Relaxed structures from a DFT study of these cases:
- atomic S on the stepped Rh(211) surface; 1.4 S atoms/nm²
- subsurface interstitial S under the stepped Rh(211) surface; 1.4 S atoms/nm²
- inward diffusion of S at the stepped Rh(211) surface; 1.4 S atoms/nm²
- outward diffusion of S at the stepped Rh(211) surface; 1.4 S atoms/nm²
- the transition state for diffusion of S into the stepped Rh(211) surface; 1.4 S atoms/nm²

They can include metastable forms, forms that only their symmetry keeps from distorting, and reference structures, such as a clean host or a free molecule. Many lattices were held, and may come from another functional. Learned potentials proposed many of the starting structures, and made any amorphous part.

A slab (56 Rh and 1 S atoms), relaxed in rev-vdW-DF2 with the first 16 atoms held:
57
Lattice="8.5123 0 0 -1.7025 8.3403 0 0 0 23.6" pbc="T T F"
Rh 4.256 1.738 5.5
Rh 5.959 3.823 5.5
Rh -0.851 5.908 5.5
Rh 0.851 7.993 5.5
Rh 6.81 1.39 6.277
Rh 0 3.475 6.277
Rh 1.702 5.56 6.277
Rh 3.405 7.645 6.277
Rh 0.851 1.042 7.054
Rh 2.554 3.128 7.054
Rh 4.256 5.213 7.054
Rh 5.959 7.298 7.054
Rh 3.405 0.695 7.831
Rh 5.107 2.78 7.831
Rh 6.81 4.865 7.831
Rh 0 6.95 7.831
Rh 5.977 0.333 8.58
Rh 7.677 2.42 8.578
Rh 0.869 4.503 8.58
Rh 2.57 6.589 8.577
Rh 1.711 2.072 9.366
Rh 3.413 4.158 9.376
Rh 5.121 6.249 9.376
Rh -1.688 8.335 9.366
Rh 4.265 1.729 10.143
Rh 5.97 3.814 10.146
Rh -0.841 5.9 10.143
Rh 0.861 7.985 10.14
Rh 6.816 1.387 10.904
Rh 0.004 3.469 10.904
Rh 1.706 5.556 10.904
Rh 3.41 7.643 10.904
Rh 0.852 1.042 11.695
Rh 2.549 3.129 11.691
Rh 4.258 5.212 11.679
Rh 5.957 7.302 11.691
Rh 3.396 0.702 12.453
Rh 5.096 2.789 12.46
Rh 6.799 4.875 12.46
Rh -0.008 6.958 12.452
Rh 5.971 0.339 13.218
Rh 7.674 2.422 13.224
Rh 0.862 4.507 13.218
Rh 2.564 6.595 13.198
Rh 1.72 2.064 14.057
Rh 3.414 4.137 14.057
Rh 5.142 6.253 14.057
Rh -1.679 8.328 14.057
Rh 4.259 1.715 14.742
Rh -0.829 5.909 14.742
Rh 0.854 7.99 14.746
Rh 5.988 3.799 14.788
Rh 6.787 1.403 15.453
Rh -0.017 3.495 15.453
Rh 1.671 5.572 15.486
Rh 3.387 7.674 15.486
S 3.982 5.437 15.944

A slab (56 Rh and 1 S atoms), relaxed in rev-vdW-DF2 with the first 16 atoms held:
57
Lattice="8.5123 0 0 -1.7025 8.3403 0 0 0 23.6" pbc="T T F"
Rh 4.256 1.738 5.5
Rh 5.959 3.823 5.5
Rh -0.851 5.908 5.5
Rh 0.851 7.993 5.5
Rh 6.81 1.39 6.277
Rh 0 3.475 6.277
Rh 1.702 5.56 6.277
Rh 3.405 7.645 6.277
Rh 0.851 1.042 7.054
Rh 2.554 3.128 7.054
Rh 4.256 5.213 7.054
Rh 5.959 7.298 7.054
Rh 3.405 0.695 7.831
Rh 5.107 2.78 7.831
Rh 6.81 4.865 7.831
Rh 0 6.95 7.831
Rh 5.977 0.333 8.579
Rh 7.678 2.414 8.579
Rh 0.87 4.503 8.575
Rh 2.575 6.59 8.578
Rh 1.716 2.073 9.378
Rh 3.419 4.16 9.378
Rh 5.118 6.248 9.378
Rh -1.693 8.332 9.378
Rh 4.266 1.729 10.146
Rh 5.967 3.819 10.136
Rh -0.844 5.902 10.143
Rh 0.857 7.985 10.136
Rh 6.813 1.392 10.905
Rh 0.011 3.475 10.888
Rh 1.705 5.55 10.888
Rh 3.404 7.642 10.905
Rh 0.851 1.045 11.7
Rh 2.555 3.127 11.698
Rh 4.253 5.213 11.7
Rh 5.962 7.295 11.694
Rh 6.802 4.863 12.441
Rh 0.001 6.959 12.441
Rh 3.404 0.706 12.47
Rh 5.096 2.779 12.47
Rh 5.981 0.329 13.21
Rh 7.667 2.418 13.213
Rh 0.864 4.507 13.213
Rh 2.569 6.6 13.213
Rh 5.122 6.256 14.049
Rh 6.812 8.325 14.049
Rh 1.707 2.072 14.062
Rh 3.419 4.168 14.062
Rh 5.978 3.851 14.724
Rh -0.845 5.902 14.732
Rh 0.828 7.968 14.724
Rh 4.216 1.77 14.806
Rh -0.023 3.511 15.449
Rh 1.662 5.576 15.449
Rh 6.872 1.438 15.512
Rh 3.37 7.575 15.512
S 5.072 1.071 16.801

A slab (56 Rh and 1 S atoms), relaxed in rev-vdW-DF2 with the first 16 atoms held:
57
Lattice="8.5123 0 0 -1.7025 8.3403 0 0 0 23.6" pbc="T T F"
Rh 4.256 1.738 5.5
Rh 5.959 3.823 5.5
Rh -0.851 5.908 5.5
Rh 0.851 7.993 5.5
Rh 6.81 1.39 6.277
Rh 0 3.475 6.277
Rh 1.702 5.56 6.277
Rh 3.405 7.645 6.277
Rh 0.851 1.042 7.054
Rh 2.554 3.128 7.054
Rh 4.256 5.213 7.054
Rh 5.959 7.298 7.054
Rh 3.405 0.695 7.831
Rh 5.107 2.78 7.831
Rh 6.81 4.865 7.831
Rh 0 6.95 7.831
Rh 5.975 0.334 8.581
Rh 7.679 2.417 8.578
Rh 0.87 4.502 8.577
Rh 2.573 6.588 8.578
Rh 1.712 2.076 9.379
Rh 3.415 4.163 9.379
Rh 5.116 6.25 9.373
Rh -1.695 8.333 9.374
Rh 4.261 1.734 10.137
Rh 5.968 3.824 10.13
Rh -0.846 5.904 10.143
Rh 0.852 7.983 10.129
Rh 6.807 1.385 10.908
Rh 0.004 3.471 10.903
Rh 1.707 5.557 10.903
Rh 3.409 7.649 10.908
Rh 0.839 1.034 11.685
Rh 2.541 3.138 11.684
Rh 4.262 5.227 11.685
Rh 5.977 7.282 11.696
Rh 6.804 4.853 12.447
Rh 0.011 6.958 12.447
Rh 3.408 0.683 12.477
Rh 5.12 2.78 12.477
Rh 6.014 0.302 13.237
Rh 7.665 2.417 13.214
Rh 0.848 4.52 13.212
Rh 2.569 6.602 13.214
Rh 1.624 2.049 14.114
Rh 3.425 4.255 14.114
Rh 5.152 6.24 14.058
Rh -1.678 8.3 14.058
S 3.841 2.077 14.28
Rh 6.02 3.825 14.803
Rh -0.841 5.899 14.757
Rh 0.861 7.932 14.803
Rh 6.919 1.398 15.476
Rh -0.015 3.511 15.479
Rh 1.665 5.568 15.479
Rh 3.419 7.536 15.476
Rh 4.507 1.533 16.19

A slab (56 Rh and 1 S atoms), relaxed in rev-vdW-DF2 with the first 16 atoms held:
57
Lattice="8.5123 0 0 -1.7025 8.3403 0 0 0 23.6" pbc="T T F"
Rh 4.256 1.738 5.5
Rh 5.959 3.823 5.5
Rh -0.851 5.908 5.5
Rh 0.851 7.993 5.5
Rh 6.81 1.39 6.277
Rh 0 3.475 6.277
Rh 1.702 5.56 6.277
Rh 3.405 7.645 6.277
Rh 0.851 1.042 7.054
Rh 2.554 3.128 7.054
Rh 4.256 5.213 7.054
Rh 5.959 7.298 7.054
Rh 3.405 0.695 7.831
Rh 5.107 2.78 7.831
Rh 6.81 4.865 7.831
Rh 0 6.95 7.831
Rh 5.978 0.341 8.583
Rh 7.677 2.42 8.587
Rh 0.861 4.5 8.583
Rh 2.567 6.592 8.585
Rh 1.709 2.078 9.367
Rh 3.402 4.166 9.362
Rh 5.111 6.259 9.363
Rh -1.694 8.336 9.368
Rh 4.258 1.736 10.14
Rh 5.962 3.82 10.144
Rh -0.85 5.907 10.14
Rh 0.853 7.991 10.135
Rh 6.811 1.385 10.927
Rh 0.005 3.475 10.926
Rh 1.703 5.551 10.911
Rh 3.414 7.646 10.911
Rh 0.882 1.018 11.729
Rh 2.548 3.122 11.682
Rh 4.247 5.22 11.664
Rh 5.963 7.304 11.683
Rh 3.429 0.695 12.447
Rh 5.081 2.792 12.441
Rh 6.793 4.888 12.441
Rh 0.004 6.927 12.447
Rh 5.991 0.338 13.246
Rh 0.866 4.489 13.246
Rh 2.544 6.61 13.217
Rh 7.638 2.452 13.287
S 0.843 1.061 13.957
Rh 3.413 4.205 14.018
Rh 5.073 6.238 14.018
Rh 4.274 1.786 14.737
Rh 5.901 3.869 14.726
Rh -0.897 5.88 14.737
Rh 0.782 8.05 14.805
Rh 6.434 8.08 15.148
Rh 1.887 2.508 15.167
Rh 1.645 5.604 15.454
Rh 3.349 7.693 15.454
Rh 6.584 1.597 15.675
Rh -0.249 3.655 15.674

A slab (56 Rh and 1 S atoms), relaxed in rev-vdW-DF2 with the first 16 atoms held:
57
Lattice="8.5123 0 0 -1.7025 8.3403 0 0 0 23.6" pbc="T T F"
Rh 4.256 1.738 5.5
Rh 5.959 3.823 5.5
Rh -0.851 5.908 5.5
Rh 0.851 7.993 5.5
Rh 6.81 1.39 6.277
Rh 0 3.475 6.277
Rh 1.702 5.56 6.277
Rh 3.405 7.645 6.277
Rh 0.851 1.042 7.054
Rh 2.554 3.128 7.054
Rh 4.256 5.213 7.054
Rh 5.959 7.298 7.054
Rh 3.405 0.695 7.831
Rh 5.107 2.78 7.831
Rh 6.81 4.865 7.831
Rh 0 6.95 7.831
Rh 5.976 0.334 8.581
Rh 7.678 2.419 8.586
Rh 0.868 4.503 8.581
Rh 2.573 6.587 8.586
Rh 1.719 2.084 9.362
Rh 3.413 4.165 9.377
Rh 5.114 6.248 9.377
Rh -1.698 8.324 9.362
Rh 4.265 1.745 10.123
Rh 5.962 3.82 10.145
Rh -0.856 5.898 10.124
Rh 0.866 7.981 10.112
Rh 6.803 1.387 10.921
Rh 0.001 3.482 10.922
Rh 1.718 5.556 10.917
Rh 3.413 7.63 10.916
Rh 0.804 1.081 11.638
Rh 2.558 3.133 11.704
Rh 4.251 5.217 11.703
Rh 5.954 7.293 11.704
Rh 3.497 0.718 12.436
Rh -0.004 6.858 12.438
Rh 5.101 2.791 12.462
Rh 6.799 4.869 12.463
Rh 5.979 0.339 13.246
Rh 0.864 4.499 13.246
Rh 7.667 2.429 13.274
Rh 2.56 6.598 13.296
S 1.624 0.418 13.62
Rh 3.454 4.185 14.062
Rh 5.102 6.204 14.062
Rh 1.731 2.349 14.567
Rh 6.56 8.26 14.555
Rh 4.272 1.75 14.796
Rh 5.923 3.852 14.766
Rh -0.861 5.889 14.796
Rh 0.999 7.872 15.273
Rh 1.7 5.442 15.525
Rh 3.519 7.671 15.524
Rh 6.682 1.549 15.601
Rh -0.185 3.57 15.604

A slab (56 Rh and 1 S atoms), relaxed in rev-vdW-DF2 with the first 16 atoms held:
57
Lattice="8.5123 0 0 -1.7025 8.3403 0 0 0 23.6" pbc="T T F"
Rh 4.256 1.738 5.5
Rh 5.959 3.823 5.5
Rh -0.851 5.908 5.5
Rh 0.851 7.993 5.5
Rh 6.81 1.39 6.277
Rh 0 3.475 6.277
Rh 1.702 5.56 6.277
Rh 3.405 7.645 6.277
Rh 0.851 1.042 7.054
Rh 2.554 3.128 7.054
Rh 4.256 5.213 7.054
Rh 5.959 7.298 7.054
Rh 3.405 0.695 7.831
Rh 5.107 2.78 7.831
Rh 6.81 4.865 7.831
Rh 0 6.95 7.831
Rh 5.976 0.351 8.573
Rh 7.689 2.416 8.592
Rh 0.857 4.505 8.582
Rh 2.553 6.604 8.571
Rh 5.169 6.273 9.342
Rh 1.707 2.076 9.38
Rh 3.405 4.132 9.376
Rh -1.682 8.333 9.38
Rh 4.26 1.729 10.145
Rh 5.989 3.787 10.164
Rh -0.852 5.895 10.173
Rh 0.842 7.994 10.158
Rh 6.855 1.363 10.921
Rh 0.007 3.473 10.942
Rh 1.676 5.554 10.947
Rh 3.411 7.687 10.948
S 4.009 5.5 11.093
Rh 0.868 1.05 11.719
Rh 2.556 3.091 11.748
Rh 6 7.284 11.753
Rh 3.387 0.697 12.492
Rh 5.17 2.613 12.454
Rh 6.782 4.846 12.512
Rh -0.023 6.954 12.493
Rh 4.122 4.756 13.155
Rh 6.017 0.281 13.294
Rh 7.697 2.408 13.253
Rh 0.872 4.499 13.268
Rh 2.468 6.664 13.329
Rh 0.062 0.033 14.116
Rh 1.771 2.15 14.133
Rh 5.23 6.436 14.646
Rh 4.275 1.665 14.805
Rh 5.964 3.823 14.826
Rh -0.817 5.929 14.806
Rh 0.838 8.024 14.813
Rh 3.342 3.918 15.353
Rh 6.801 1.435 15.505
Rh -0.031 3.509 15.502
Rh 1.628 5.625 15.562
Rh 3.335 7.692 15.596

A slab (56 Rh and 1 S atoms), relaxed in rev-vdW-DF2 with the first 16 atoms held:
57
Lattice="8.5123 0 0 -1.7025 8.3403 0 0 0 23.6" pbc="T T F"
Rh 4.256 1.738 5.5
Rh 5.959 3.823 5.5
Rh -0.851 5.908 5.5
Rh 0.851 7.993 5.5
Rh 6.81 1.39 6.277
Rh 0 3.475 6.277
Rh 1.702 5.56 6.277
Rh 3.405 7.645 6.277
Rh 0.851 1.042 7.054
Rh 2.554 3.128 7.054
Rh 4.256 5.213 7.054
Rh 5.959 7.298 7.054
Rh 3.405 0.695 7.831
Rh 5.107 2.78 7.831
Rh 6.81 4.865 7.831
Rh 0 6.95 7.831
Rh 5.935 0.334 8.608
Rh 7.67 2.458 8.608
Rh 0.906 4.489 8.591
Rh 2.593 6.555 8.59
Rh 8.423 0.073 9.232
Rh 1.718 2.093 9.42
Rh 3.427 4.152 9.407
Rh 5.103 6.238 9.42
Rh -0.832 5.704 10.111
Rh 1.055 8.015 10.11
Rh 4.285 1.757 10.195
Rh 5.946 3.79 10.195
Rh 6.816 1.385 10.988
Rh 0.02 3.453 10.992
Rh 1.748 5.523 10.988
Rh 3.431 7.63 10.992
S -0.868 7.659 11.01
Rh 2.607 3.13 11.778
Rh 4.264 5.16 11.778
Rh 0.879 1.226 11.973
Rh 5.785 7.234 11.972
Rh 5.11 2.778 12.545
Rh 3.433 0.704 12.572
Rh 6.807 4.836 12.572
Rh 0.107 6.863 12.754
Rh 0.904 4.45 13.33
Rh 2.63 6.565 13.33
Rh 5.95 0.372 13.373
Rh 7.635 2.437 13.373
Rh 3.437 4.144 14.187
Rh 1.753 2.086 14.298
Rh 5.117 6.206 14.297
Rh -1.686 8.327 14.304
Rh 4.273 1.739 14.887
Rh 5.961 3.806 14.888
Rh -0.856 5.867 14.917
Rh 0.89 8.006 14.917
Rh 6.779 1.416 15.608
Rh -0.013 3.486 15.599
Rh 1.695 5.567 15.567
Rh 3.392 7.656 15.599

A slab (56 Rh and 1 S atoms), relaxed in rev-vdW-DF2 with the first 16 atoms held:
57
Lattice="8.5123 0 0 -1.7025 8.3403 0 0 0 23.6" pbc="T T F"
Rh 4.256 1.738 5.5
Rh 5.959 3.823 5.5
Rh -0.851 5.908 5.5
Rh 0.851 7.993 5.5
Rh 6.81 1.39 6.277
Rh 0 3.475 6.277
Rh 1.702 5.56 6.277
Rh 3.405 7.645 6.277
Rh 0.851 1.042 7.054
Rh 2.554 3.128 7.054
Rh 4.256 5.213 7.054
Rh 5.959 7.298 7.054
Rh 3.405 0.695 7.831
Rh 5.107 2.78 7.831
Rh 6.81 4.865 7.831
Rh 0 6.95 7.831
Rh 2.499 6.647 8.502
Rh 5.988 0.364 8.606
Rh 7.676 2.42 8.614
Rh 0.841 4.485 8.607
Rh 3.398 3.975 9.328
Rh 5.297 6.301 9.328
Rh 0.028 0.027 9.428
Rh 1.681 2.052 9.428
Rh 4.259 1.729 10.196
Rh 5.972 3.812 10.218
Rh -0.842 5.906 10.196
Rh 0.839 8.002 10.206
S 3.455 5.867 10.312
Rh 6.857 1.402 10.99
Rh -0.002 3.426 10.99
Rh 1.507 5.501 11.105
Rh 3.423 7.848 11.105
Rh 0.857 1.038 11.799
Rh 2.566 3.095 11.819
Rh 5.993 7.292 11.819
Rh 4.367 5.122 12.103
Rh 3.371 0.705 12.582
Rh 5.127 2.721 12.556
Rh 6.872 4.857 12.556
Rh -0.016 6.981 12.582
Rh 7.697 2.403 13.341
Rh 6.016 0.332 13.384
Rh 0.878 4.464 13.384
Rh 2.564 6.594 13.395
Rh 1.721 2.06 14.201
Rh -1.674 8.328 14.202
Rh 3.41 4.12 14.316
Rh 5.158 6.26 14.316
Rh 5.984 3.802 14.847
Rh 4.27 1.716 14.874
Rh -0.827 5.899 14.874
Rh 0.857 7.988 14.876
Rh 6.786 1.42 15.601
Rh -0.034 3.493 15.601
Rh 1.672 5.58 15.606
Rh 3.38 7.671 15.606

A slab (56 Rh and 1 S atoms), relaxed in rev-vdW-DF2 with the first 16 atoms held:
57
Lattice="8.5123 0 0 -1.7025 8.3403 0 0 0 23.6" pbc="T T F"
Rh 4.256 1.738 5.5
Rh 5.959 3.823 5.5
Rh -0.851 5.908 5.5
Rh 0.851 7.993 5.5
Rh 6.81 1.39 6.277
Rh 0 3.475 6.277
Rh 1.702 5.56 6.277
Rh 3.405 7.645 6.277
Rh 0.851 1.042 7.054
Rh 2.554 3.128 7.054
Rh 4.256 5.213 7.054
Rh 5.959 7.298 7.054
Rh 3.405 0.695 7.831
Rh 5.107 2.78 7.831
Rh 6.81 4.865 7.831
Rh 0 6.95 7.831
Rh 5.978 0.334 8.584
Rh 7.681 2.419 8.578
Rh 0.868 4.505 8.585
Rh 2.569 6.589 8.582
Rh 1.713 2.077 9.369
Rh 3.416 4.166 9.363
Rh 5.12 6.242 9.371
Rh -1.692 8.326 9.372
Rh 4.26 1.726 10.143
Rh 5.96 3.81 10.132
Rh -0.848 5.9 10.149
Rh 0.857 7.984 10.134
Rh 6.815 1.387 10.899
Rh -0.003 3.475 10.91
Rh 1.699 5.561 10.911
Rh 3.409 7.639 10.899
Rh 0.841 1.05 11.668
Rh 2.562 3.118 11.676
Rh 4.255 5.206 11.678
Rh 5.948 7.306 11.692
Rh 3.387 0.671 12.442
Rh 5.106 2.781 12.439
Rh 6.8 4.869 12.481
Rh -0.031 6.925 12.516
Rh 5.948 0.352 13.199
Rh 0.9 4.471 13.214
Rh 2.569 6.59 13.207
Rh 7.672 2.446 13.251
Rh 1.758 2.061 13.951
Rh 3.428 4.134 14.031
Rh -0.014 0.095 14.115
Rh 5.101 6.235 14.077
S -1.137 6.294 14.547
Rh 4.244 1.731 14.746
Rh 5.877 3.733 14.752
Rh 0.882 7.974 14.792
Rh 6.683 1.342 15.507
Rh -0.289 4.39 15.469
Rh 1.949 5.544 15.493
Rh 3.369 7.694 15.467
Rh 0.457 2.088 16.025

A slab (56 Rh and 1 S atoms), relaxed in rev-vdW-DF2 with the first 16 atoms held:
57
Lattice="8.5123 0 0 -1.7025 8.3403 0 0 0 23.6" pbc="T T F"
Rh 4.256 1.738 5.5
Rh 5.959 3.823 5.5
Rh -0.851 5.908 5.5
Rh 0.851 7.993 5.5
Rh 6.81 1.39 6.277
Rh 0 3.475 6.277
Rh 1.702 5.56 6.277
Rh 3.405 7.645 6.277
Rh 0.851 1.042 7.054
Rh 2.554 3.128 7.054
Rh 4.256 5.213 7.054
Rh 5.959 7.298 7.054
Rh 3.405 0.695 7.831
Rh 5.107 2.78 7.831
Rh 6.81 4.865 7.831
Rh 0 6.95 7.831
Rh 5.976 0.33 8.586
Rh 7.691 2.412 8.564
Rh 0.868 4.498 8.591
Rh 2.57 6.58 8.578
Rh 1.71 2.08 9.403
Rh 3.396 4.154 9.414
Rh 5.106 6.252 9.383
Rh -1.69 8.331 9.379
Rh 4.228 1.709 10.145
Rh 5.953 3.851 10.083
Rh -0.847 5.908 10.135
Rh 0.827 7.971 10.118
Rh 6.817 1.349 10.903
Rh 0.041 3.485 10.92
Rh 1.689 5.55 10.927
Rh 3.384 7.631 10.904
Rh 0.852 1.044 11.73
Rh 5.968 7.285 11.707
Rh 2.587 3.124 11.789
Rh 4.23 5.228 11.752
S 5.714 2.933 12.105
Rh 3.337 0.584 12.415
Rh 6.79 4.893 12.514
Rh -0.032 6.964 12.484
Rh 5.971 0.254 13.223
Rh 2.53 6.601 13.228
Rh 7.686 2.436 13.283
Rh 0.865 4.521 13.268
Rh 4.459 2.296 13.789
Rh 8.496 0.056 14.098
Rh 5.126 6.329 14.145
Rh 1.781 2.12 14.167
Rh 3.364 4.423 14.362
Rh -0.852 5.982 14.786
Rh 0.807 8.006 14.793
Rh 5.984 4.035 14.958
Rh 6.481 1.523 15.436
Rh -0.048 3.509 15.504
Rh 3.29 7.687 15.478
Rh 1.58 5.63 15.573
Rh 3.771 1.517 16.006

A slab (56 Rh and 1 S atoms), relaxed in rev-vdW-DF2 with the first 16 atoms held:
57
Lattice="8.5123 0 0 -1.7025 8.3403 0 0 0 23.6" pbc="T T F"
Rh 4.256 1.738 5.5
Rh 5.959 3.823 5.5
Rh -0.851 5.908 5.5
Rh 0.851 7.993 5.5
Rh 6.81 1.39 6.277
Rh 0 3.475 6.277
Rh 1.702 5.56 6.277
Rh 3.405 7.645 6.277
Rh 0.851 1.042 7.054
Rh 2.554 3.128 7.054
Rh 4.256 5.213 7.054
Rh 5.959 7.298 7.054
Rh 3.405 0.695 7.831
Rh 5.107 2.78 7.831
Rh 6.81 4.865 7.831
Rh 0 6.95 7.831
Rh 5.98 0.336 8.578
Rh 7.677 2.411 8.568
Rh 0.863 4.5 8.586
Rh 2.573 6.591 8.585
Rh 1.702 2.06 9.367
Rh 3.407 4.156 9.375
Rh 5.13 6.259 9.36
Rh -1.686 8.331 9.384
Rh 4.237 1.712 10.149
Rh 5.967 3.822 10.142
Rh -0.835 5.91 10.148
Rh 0.854 7.981 10.157
Rh 6.809 1.365 10.914
Rh 0.004 3.463 10.901
Rh 1.699 5.556 10.909
Rh 3.402 7.657 10.909
Rh 4.247 5.266 11.648
Rh 0.861 1.03 11.718
Rh 2.519 3.098 11.654
Rh 5.975 7.294 11.707
S 5.536 2.9 12.3
Rh 3.404 0.698 12.498
Rh 6.81 4.878 12.503
Rh 0.012 6.944 12.489
Rh 0.895 4.468 13.222
Rh 2.59 6.577 13.218
Rh 5.959 0.318 13.268
Rh 7.656 2.413 13.277
Rh 3.59 4.014 13.787
Rh 1.745 2.058 14.066
Rh 5.127 6.232 14.068
Rh -1.664 8.304 14.082
Rh -0.777 5.867 14.792
Rh 0.894 7.913 14.792
Rh 4.246 1.646 14.874
Rh 5.98 3.851 14.945
Rh 1.841 5.43 15.432
Rh 6.78 1.39 15.501
Rh 0.022 3.462 15.494
Rh 3.413 7.605 15.492
Rh 3.614 3.769 16.22

A slab (56 Rh and 1 S atoms), relaxed in rev-vdW-DF2 with the first 16 atoms held:
57
Lattice="8.5123 0 0 -1.7025 8.3403 0 0 0 23.6" pbc="T T F"
Rh 4.256 1.738 5.5
Rh 5.959 3.823 5.5
Rh -0.851 5.908 5.5
Rh 0.851 7.993 5.5
Rh 6.81 1.39 6.277
Rh 0 3.475 6.277
Rh 1.702 5.56 6.277
Rh 3.405 7.645 6.277
Rh 0.851 1.042 7.054
Rh 2.554 3.128 7.054
Rh 4.256 5.213 7.054
Rh 5.959 7.298 7.054
Rh 3.405 0.695 7.831
Rh 5.107 2.78 7.831
Rh 6.81 4.865 7.831
Rh 0 6.95 7.831
Rh 5.959 0.323 8.562
Rh 7.692 2.407 8.557
Rh 0.875 4.522 8.561
Rh 2.571 6.589 8.593
Rh 1.728 2.05 9.377
Rh 3.385 4.165 9.4
Rh 5.108 6.276 9.4
Rh -1.663 8.323 9.377
Rh 5.883 3.885 10.032
Rh 4.238 1.713 10.163
Rh -0.831 5.93 10.163
Rh 0.864 7.982 10.171
Rh 6.811 1.197 10.854
Rh 0.19 3.513 10.854
Rh 1.723 5.584 10.959
Rh 3.386 7.62 10.959
Rh 0.88 1.019 11.763
Rh 2.557 3.122 11.753
S 6.829 3.113 11.822
Rh 4.246 5.221 11.773
Rh 5.965 7.296 11.753
Rh 3.394 0.665 12.521
Rh 0.027 6.967 12.521
Rh 4.91 2.748 12.693
Rh 6.802 5.066 12.693
Rh 5.98 0.31 13.331
Rh 0.892 4.504 13.331
Rh 2.571 6.588 13.298
Rh 7.793 2.325 13.577
Rh 1.78 2.064 14.162
Rh 3.406 4.188 14.218
Rh 5.09 6.251 14.219
Rh -1.667 8.268 14.162
Rh 0.869 7.978 14.844
Rh 4.254 1.689 14.93
Rh 5.974 3.81 14.95
Rh -0.804 5.92 14.93
Rh 6.749 1.339 15.646
Rh 0.038 3.545 15.646
Rh 1.707 5.596 15.583
Rh 3.371 7.634 15.583

A slab (56 Rh and 1 S atoms), relaxed in rev-vdW-DF2 with the first 16 atoms held:
57
Lattice="8.5123 0 0 -1.7025 8.3403 0 0 0 23.6" pbc="T T F"
Rh 4.256 1.738 5.5
Rh 5.959 3.823 5.5
Rh -0.851 5.908 5.5
Rh 0.851 7.993 5.5
Rh 6.81 1.39 6.277
Rh 0 3.475 6.277
Rh 1.702 5.56 6.277
Rh 3.405 7.645 6.277
Rh 0.851 1.042 7.054
Rh 2.554 3.128 7.054
Rh 4.256 5.213 7.054
Rh 5.959 7.298 7.054
Rh 3.405 0.695 7.831
Rh 5.107 2.78 7.831
Rh 6.81 4.865 7.831
Rh 0 6.95 7.831
Rh 5.98 0.337 8.578
Rh 7.676 2.411 8.568
Rh 0.863 4.5 8.587
Rh 2.573 6.59 8.586
Rh 1.701 2.059 9.364
Rh 3.407 4.156 9.373
Rh 5.131 6.259 9.359
Rh -1.687 8.331 9.384
Rh 4.238 1.712 10.149
Rh 5.965 3.82 10.144
Rh -0.832 5.909 10.148
Rh 0.857 7.98 10.158
Rh 6.807 1.366 10.917
Rh 0.002 3.46 10.902
Rh 1.701 5.555 10.911
Rh 3.404 7.659 10.909
Rh 2.511 3.091 11.645
Rh 4.253 5.276 11.639
Rh 0.86 1.028 11.717
Rh 5.979 7.297 11.708
S 5.516 2.928 12.313
Rh 3.41 0.696 12.498
Rh 6.82 4.88 12.503
Rh 0.019 6.943 12.491
Rh 0.905 4.462 13.223
Rh 2.599 6.569 13.221
Rh 5.963 0.314 13.273
Rh 7.652 2.411 13.276
Rh 3.643 3.969 13.755
Rh 1.745 2.054 14.062
Rh 5.135 6.23 14.069
Rh -1.658 8.302 14.086
Rh -0.765 5.864 14.793
Rh 0.902 7.909 14.793
Rh 4.249 1.629 14.889
Rh 6.006 3.853 14.959
Rh 1.856 5.42 15.429
Rh 6.788 1.382 15.503
Rh 0.034 3.459 15.495
Rh 3.42 7.595 15.498
Rh 3.647 3.797 16.198
